r²SCAN+rVV10 with HSE06 band edges predicts that LaPt₂(110) (Fd-3m) on La₂Zr₂O₇(110) (Fd-3m) (remark: this method failed a lab check: a barrier's change between two metals on one substrate) has an electron barrier height of 1.33 eV and a hole barrier height of 4.22 eV. r²SCAN+rVV10 with HSE06 band edges predicts that Ti(0001) on In2O3(01−12) (corundum structure) (remark: the interface didn't stay intact) has an electron barrier height of -1.12 eV. r²SCAN+rVV10 gives W(110) on K-terminated KMgF₃(001) (cubic perovskite type) (remark: this method failed a lab check: a work of adhesion's change between two substrates) a separation work of 0.30 J m⁻², a work of adhesion (capped at twice the metal surface energy) of 0.30 J m⁻² and a contact angle (CA) of 158 degrees. r²SCAN+rVV10 predicts that ZrTeSe (2L) (remark: this method failed a lab check: work of separation) has a work of adhesion (W_ad) of 0.298 J m⁻². r²SCAN predicts that crystalline Hf3TiN4 on amorphous HfO2 with 2 O/nm² between them (remark: a learned potential made the glass; this method failed its lab check) has an effective work function of the metal on the dielectric of 3.747 eV. r²SCAN with HSE06's opening gives amorphous SiO2/largely crystalline HfO2 with an oxide layer of 50% Ca and 50% Sm (remark: a learned potential made the glass; 4f levels left out) a theoretical slab bandgap of 4.890 eV. r²SCAN+rVV10 with HSE06 band edges gives NaInSe₂(10-14) (R-3m) with an InI(111) (Cmcm) overlayer a VBO (InI − NaInSe₂) of 0.78 eV and a CBO (InI − NaInSe₂) of 0.42 eV. r²SCAN gives TaNi3 on 6H-SiC(000-1) an interfacial energy of 1.40 J m⁻². r²SCAN+rVV10 with HSE06 band edges predicts that Au₂O₃(010) (Fdd2) with a CdSe(110) (F-43m) overlayer has a VBO (CdSe − Au₂O₃) of 0.57 eV and a CBO (CdSe − Au₂O₃) of -0.54 eV. r²SCAN+rVV10 predicts that KrF₂(112) (I4/mmm) deposited on AlGa₃N₄(010) (Cm) [wurtzite (11-20)] has an ideal work of separation (W_sep) of 1.62 J m⁻², a shortest film–substrate distance of 1.67 angstrom and an interfacial dipole shift of 2.62 eV. r²SCAN+rVV10 gives Bi2Se3 on GaS an interface binding energy of 12.81 meV/Å^2, a d_interlayer of 3.411 angstrom and a dipole-induced potential step at the interface of 0.059 eV. r²SCAN with hybrid band edges predicts that the InGaAs₂–a-Si₀.₈Al₀.₂O₁.₉ interface (remark: a learned potential made the glass; this method failed its lab check) has a CBO (Si₀.₈Al₀.₂O₁.₉ − InGaAs₂) of 4.375 eV and a VBO (InGaAs₂ − Si₀.₈Al₀.₂O₁.₉) of 4.082 eV.